Within r2SCAN, ScN in Fm-3m (in shear on (111) along [11-2], other stresses relaxed) (remark: past the first instability in r2SCAN) is found to have a volume change (at 31.5% shear strain) of 11.0 %, a volume change (at 35% shear strain) of 13.4 %, a volume change (at 38.5% shear strain) of 16.1 %, a volume change (at 42% shear strain) of 18.9 %, a volume change (at 45.5% shear strain) of 22.0 % and a volume change (at 49% shear strain) of 25.2 %.
Within r2SCAN+rVV10//rev-vdW-DF2, solid Mg4(OiPr)4(Me)4 (molecular crystal, space group P2/c, 2 formula units per primitive cell) (remark: the same calculation in rev-vdW-DF2 missed its lab check on differences between like compounds; melting and decomposition are ignored) is found to have a log10 of the vapor pressure in Pa (25 °C) of -6.5, a log10 of the vapor pressure in Pa (125 °C) of -0.3, a log10 of the vapor pressure in Pa (175 °C) of 1.7, a log10 of the vapor pressure in Pa (225 °C) of 3.4 and a sublimation temperature at a vapor pressure of 1 Torr of 459 K.
a single W adatom on monolayer WS2 under 1.5% of biaxial tension was studied in r2SCAN+rVV10 (remark: the adatom is metastable, as it's lower once it enters or rearranges the surface), where its distance to the nearest S atom (at its lowest site) equals 2.42 Å, its height above the clean surface's outermost atom (at its lowest site) equals 1.51 Å, its Bader charge (at its lowest site) equals 0.63 e and its magnitude of its Hirshfeld spin moment (at its lowest site) equals 4.01 μB.
inward diffusion of O at the Si-terminated MnP-structured RhSi(011) surface (axes b < a < c, the most weakly bound atom of an adsorbed layer of 5.1 O atoms/nm² (4 per cell), with the others left on the surface, from its most stable site on the surface to that up to 2.15 Å deep) was studied in rev-vdW-DF2 + harmonic transition-state theory (remark: not checked against measurements; metastable, as a structure with a displaced host atom lies lower; the saddle leads to a state with a displaced host atom), where its log10 of the rate constant in s⁻¹ (200 °C) equals -7.1, its log10 of the rate constant in s⁻¹ (300 °C) equals -3.6 and its log10 of the rate constant in s⁻¹ (400 °C) equals -1.2.
An O atom (bonded to 3 Zn; 3.19 Å from the defect) at an O vacancy holding one H (charge -1; as H on metal; the missing O was bonded to 1 Ga and 3 Zn; nearest metals Zn at 1.9 Å, Zn at 2.0 Å, Ga at 2.1 Å, Zn at 2.7 Å and Ga at 2.8 Å) in amorphous In-Ga-Zn-O (In:Ga:Zn = 1:3:6) was studied in HSE06 on r2SCAN geometries (remark: such values missed their lab check; a learned potential made the glass; metals trap two of the electrons, and in HSE06 such forms are almost never as stable as charge +1), where its quadrupole coupling C_Q of ¹⁷O equals 3.61 MHz.
Ru in an interstitial position (Ru_{i}) in zinc-blende GaAs (net spin 1 μB at charge +1 and 2 μB at charge 0) was studied in r2SCAN + one-dimensional multiphonon theory with HSE06 coupling (remark: the carrier changes its orbital on the way; other routes probably dominate; such values missed their lab check badly, and real capture can be far faster), where its direct multiphonon capture cross-section at 300 K (electron capture at charge +1) equals 3.8e-22 cm².
the reactant-side complex in the gas-phase protolytic ligand exchange GaF3 + (CH3)2NNH2 → Ga(CH3N(CH3)NH)F2 + HF (singlet) was studied in r2SCAN-D4//ωB97X-D3(BJ) (remark: not checked against measurements), where its enthalpy at 298 K relative to the separated reactants equals -184.0 kJ/mol.
Within ωB97M-V/C-PCM//B3LYP-D4, the Si–Si bond-breaking reaction between HF2⁻ and Si(OH)3-Si(SiH3)(GeH3)2, a cluster model for SiGe, in water (3 further explicit waters, etchant at 1 mol/L, associative path) (remark: this method missed its lab check) is found to have a Gibbs energy barrier at 25 °C (largest rise from the reactants or any minimum reached first) of 53.2 kJ/mol and a log10 of the Eyring rate per bond in s⁻¹ (25 °C, 1 mol/L of etchant) of 3.5.
F diffusion along the Σ5 (001) twist grain boundary in fcc Ir was studied in RPBE (remark: the same calculation in r2SCAN missed its lab check), where its energy of the substitutional F above the most stable state of F there equals 0.00 eV, its energy of the pair of substitutional F and a vacancy on Ir sites above the most stable state of F there equals 0.23 eV and its energy of the interstitial F above the most stable state of F there equals 1.10 eV.
Within rev-vdW-DF2, solid Cr(C12H18)(CO)3 (C12H18 has SMILES Cc1c(C)c(C)c(C)c(C)c1C) (molecular crystal, space group Pbca, 8 formula units per primitive cell) (remark: this method missed its lab check on differences between like compounds; this functional's sublimation energies depend on the pseudopotentials) is found to have a static sublimation energy (no vibrations) of 125.3 kJ/mol, a sublimation enthalpy at 298 K of 120.5 kJ/mol, an energy to separate the crystal into unrelaxed molecules of 128.4 kJ/mol and an energy change of a free molecule on relaxing from its shape in the crystal of -3.1 kJ/mol.
Cd diffusing by the vacancy mechanism in TaN in P-6m2 (on N's site, paired with a vacancy of N) was studied in r2SCAN (remark: not checked against measurements; a structure wasn't relaxed in its final electronic state; activation energies built on it missed their lab check), where its migration barrier (within the (001) plane) equals 3.88 eV, its upper bound on the migration barrier (in all three dimensions) equals 4.47 eV and its top of the highest hop in which the guest moves (above the lowest guest-vacancy pair) equals 1.50 eV.
Within r2SCAN+rVV10//rev-vdW-DF2, the reaction Al(N(CH3)2)(acac)* → Al(N(CH3)2)* + acac* on Al/Cu-terminated η2-CuAl(001) (axes b < c < a) (acac: acetylacetonate) (remark: this method puts whole depositions too far uphill) is found to have a reaction energy (each species adsorbed separately) of 0.95 eV.
CO adsorbed at the Si-terminated ZrSi2(021) surface, indexed with c < a < b was studied in detailed balance with unit sticking on RPBE//rev-vdW-DF2 (remark: the same calculation in rev-vdW-DF2 missed its lab check on binding energies), where its log10 of the desorption rate constant in s⁻¹ (200 °C) equals 8.9, its log10 of the desorption rate constant in s⁻¹ (300 °C) equals 10.0 and its log10 of the desorption rate constant in s⁻¹ (400 °C) equals 10.8.
Within PBE0-D3(BJ)/SMD//B3LYP-D4, H2SO4-mediated In–O bond scission in the In2O3 model cluster In(OH)2(H2O)-OIn(OH)2(H2O) in water (3 further explicit waters, etchant at 1 mol/L, its parts already together, a path on which the metal first binds the new group) (remark: this method missed its lab check; includes the metal's uptake of water; the metal may hold too few waters; forms with a further bridge, which can be much lower, were left out) is found to have a Gibbs energy of the intermediate relative to the separated reactants (with the bond whole and a new group other than water on the metal, 25 °C) of -140.6 kJ/mol and a Gibbs energy of the second transition state relative to the separated reactants (In-O breaks, 25 °C) of -83.1 kJ/mol.
Within PBEsol ΔSCF on r2SCAN+rVV10 geometries, a surface Ti atom (bonded to 5 N, and to Cl of the adsorbate; level with the adsorbate-free surface's top heavy atom; one of 4 alike) beside intact adsorbed WCl5 on TiN(100) (clean surface) (coverage 0.86 per nm²) (remark: its lab check passed, but had no case like this) is found to have a core-level Ti 2p3/2 binding-energy shift (relative to the substrate's own line) of 0.06 eV.
Within rev-vdW-DF2, the band of the rock of NH2 bonded to Si (the higher in wavenumber of 2 such; 2 modes per cell) at the reacting site after the step Ru(chd)(CO)3 → Ru(chd)(CO)2* + CO (chd = 1,3-cyclohexadiene) on (0001) face of beta-Si3N4 carrying 6.0 NH2 sites and 6.0 NH sites per nm² (1.5 nm² cell) (remark: not checked against measurements; the product may have lower forms; less sure, as it couples to atoms that were held) is found to have an infrared intensity (per cell, field normal to the surface) of 1.7 km/mol.
Cr substituting for Pd (CrPd) in Pd2Si in P-62m (the lowest of the inequivalent sites) was studied in PBEsol on r2SCAN geometries (remark: not checked against measurements), where its solution energy (against bulk Cr and bulk Pd) equals 1.55 eV.
Intact adsorbed SF6 on hydroxylated monoclinic ZrO2 (-111) facet with 4.5 μ-OH groups per nm² (coverage 0.75 per nm²) was studied in r2SCAN on r2SCAN+rVV10 geometries, where its shift of the vacuum level by the adsorbate (relative to the adsorbate-free surface) equals -0.16 eV.
Within PBE0-D3(BJ)//ωB97X-D3(BJ), the abstraction Zn(C2H5)2(g) + NH2(g) → Zn(CH3CH)(C2H5)(g) + NH3(g) (remark: the same calculation in ωB97M-V missed its lab check on activation energies) is found to have an activation enthalpy at 298 K (from separated reactants, doublet path) of 3.4 kJ/mol.
Within r2SCAN+rVV10//rev-vdW-DF2, Co–I bond cleavage in adsorbed CoI on Co(0001), leaving Co* and I* (remark: this method puts whole depositions too far uphill) is found to have a reaction energy (each species adsorbed separately) of -0.10 eV.
A C atom (bonded to 3 H and O; one of 3 alike) of intact adsorbed Al(OMe)3 on hydroxylated α-Al2O3(0001), with 15.3 bridging OH per nm² (coverage 0.73 per nm²) was studied in r2SCAN ΔSCF on r2SCAN+rVV10 geometries (remark: its lab check passed, but had no case like this), where its core-level C 1s binding energy (from the vacuum level of the adsorbate-free surface, calibrated to one measured line) equals 291.02 eV.
amorphous indium gallium zinc oxide (In:Ga:Zn = 2:1:3 in atomic ratio) with interstitial oxygen (at a site where it rests at charge 0 as a peroxide ion, with O bonded to Zn at 2.01 Å, Ga at 2.13 Å, Zn at 2.39 Å, and O bonded to Zn at 1.98 Å, Zn at 2.09 Å, In at 2.50 Å, Fermi level at the conduction band minimum, against ½O2) was studied in HSE06 (remark: a learned potential made the glass; not checked against measurements, and a related check on crystals missed; one site in one model; includes a lasting rearrangement of the glass), where its formation energy (charge -2) equals -0.20 eV.
the bimolecular gas-phase exchange InHF2 + BH3 → InH2F + BH2F was studied in PW6B95-D3(BJ)//ωB97X-D3(BJ) (remark: not checked against measurements), where its reaction enthalpy at 298 K equals -98.6 kJ/mol.
surface decomposition of CH4* to CH3* + H* on the Al termination of NiAl(100) was studied in harmonic transition-state theory on optB88-vdW//rev-vdW-DF2 (remark: the same calculation in rev-vdW-DF2 missed its lab check on barriers), where its log10 of the forward rate constant in s⁻¹ (200 °C) equals 1.4, its log10 of the forward rate constant in s⁻¹ (300 °C) equals 2.8, its log10 of the forward rate constant in s⁻¹ (400 °C) equals 3.9, its log10 of the backward rate constant in s⁻¹ (300 °C, per site at unit coverages) equals -2.4 and its log10 of the reaction probability per collision from the gas (300 °C) equals -8.4.
HfS2 (P-3m1) with Nb on 2.08% of the Hf sites (3.1×10²⁰ cm⁻³) (bulk layered crystal, periodic array of neutral dopants, at the undoped r2SCAN+rVV10 lattice, site symmetry 2/m, no spin-orbit coupling) was studied in TASK on r2SCAN+rVV10 geometries (remark: not checked against measurements; another form is close in energy, and other methods may prefer it), where its shift of the valence band edge on doping (aligned at the host's cores) equals -0.002 eV, its spectral weight kept by the valence band edge equals 100 %, its share of the valence band edge on Nb equals 0.0 %, its spin splitting of the valence band edge (minority minus majority) equals 0.000 eV, its shift of the conduction band edge on doping (aligned at the host's cores) equals 0.002 eV and its spectral weight kept by the conduction band edge equals 67 %.
N2H4* + Br* → NH2NH* + HBr* on Mo(321) predosed to 6.3 Br per nm² (1.11 nm² cell) was studied in RPBE//rev-vdW-DF2 (remark: not checked against measurements), where its reaction energy (each species adsorbed separately) equals 0.87 eV.
Cr migration by the interstitial mechanism in zinc-blende InP in F-43m (path: the lowest for long-range travel, charge +1) was studied in HSE06, where its migration barrier equals 0.73 eV.
Within ωB97M-V/SMD//B3LYP-D4 with 12 explicit outer waters, aqueous [Au(C3H3N2)2]⁻ (linear, singlet, ligand bound by 2 ring N; ligand, in any protonation state: imidazole) is found to have a total intrinsic atomic orbital charge on the outer waters of -0.31 e.
Within HSE06 on r2SCAN geometries, an O atom (neighbours Zn at 1.97 Å (which has 3 O), In at 2.15 Å (6 O), In at 2.15 Å (6 O), In at 2.31 Å (6 O); 2.7 Å from the defect) at interstitial H (charge -1; as H on metal; nearest metals Zn at 1.7 Å, In at 2.1 Å, In at 2.2 Å, In at 3.0 Å and In at 3.0 Å) in amorphous In-Zn oxide (In:Zn = 2:1) (remark: such values missed their lab check; a learned potential made the glass; usually not the lowest form at this charge) is found to have a quadrupole coupling C_Q of ¹⁷O of 3.00 MHz and a field-gradient asymmetry η of 0.35.
Within TASK, an P-for-Ge substitution at the (Ge2O)≡Ge• dangling-bond site near GeO2 on Ge(001) (0.8 Å into the Ge from interface 1) (remark: one site in one model; one charge is only metastable; the same calculation in HSE06 missed its lab check) is found to have a transition level above valence band of Ge (+1/0) of -0.70 eV.
Within r2SCAN+rVV10, Ir 6-mer on Si(111) with a complete CH3 termination of one CH3 on every top Si atom (remark: this method missed its lab check; reactions weren't searched for, so a lower one may exist) is found to have an energy of a form that breaks surface bonds, relative to the lowest intact form of -17.63 eV.
Within r2SCAN, the recoil ejection of MgF4 from the surface of initially bare MgO(100), then modified (O replaced by 2 F: 8.5 per nm²) (kick along the outward normal to the group MgF4 as a whole with ligands that it shared with its neighbours, which has 1 Mg-O and 6 F-Mg bonds to the surface and whose Mg is outermost, 1.41 nm² cell at 0 K) is found to have a length of its Mg-O bond to the surface (before the kick) of 2.04 Å, a mean length of its F-Mg bonds to the surface (before the kick) of 1.99 Å, a mean Mg-F bond length within the group (before the kick) of 2.00 Å, a total Bader charge of the group (before the kick) of -1.75 e, a Bader charge of the kicked Mg (before the kick) of 1.71 e and a mean Bader charge of the Mg bonded to it (before the kick) of 1.70 e.